formula, space group, system, theory, remark, result
scheelite-type lanthanum arsenate, -, (001) surface, band alignment in G0W0 (on r2SCAN's bands), -, ionisation energy by G0W0 at the most stable face 8.85 eV; electron affinity by G0W0 at the most stable face 1.08 eV
lithium scandium oxide (Li3ScO3), R-3, (0001) surface, band alignment in G0W0 (on r2SCAN's bands), -, ionisation energy by G0W0 at the most stable face 5.72 eV; electron affinity by G0W0 at the most stable face -2.04 eV
wakefieldite (yttrium orthovanadate), -, (100) surface, band alignment in G0W0 (on r2SCAN's bands), -, ionisation energy by G0W0 at the most stable face 9.02 eV; electron affinity by G0W0 3.82 eV
ZnBeGe2N4, I-4, (110) surface, band alignment in G0W0 (on r2SCAN's bands), from the mean of two faces 0.6 eV apart, ionisation energy by G0W0 at the most stable face 7.43 eV